DFT results

* adsorbed HfF4 on amorphous Al2O3 at an OH coverage of 7.2 groups per nm², coverage 0.90 per nm², intact: HSE06-D3//r2SCAN+rVV10 (remark: not checked against measurements; one small patch, and a learned potential made the glass; the surface is metastable, as it has a lower form; a bond of the surface opens) ΔE_ads (negative means binding) -2.82 eV
* adsorbed CF3COOH on alpha-quartz SiO2(0001), 9.7 geminal SiOH/nm², coverage 0.70 per nm², intact: ωB97M-V//r2SCAN+rVV10 (remark: the same calculation in r2SCAN+rVV10 missed its lab check) ΔE_ads (negative means binding) -0.58 eV
* InMe3 adsorbed on hydroxylated monoclinic HfO2(001), with 7.6 bridging OH per nm², coverage 0.95 per nm², intact: HSE06-D3//r2SCAN+rVV10 (remark: not checked against measurements) ΔE_ads (negative means binding) -1.28 eV
* HNMe2 adsorbed on Si(100)-(2×1), with one Cl on each dimer atom, coverage 0.85 per nm², intact: RPBE-D3//r2SCAN+rVV10 (remark: not checked against measurements) ΔE_ads (negative means binding) -0.25 eV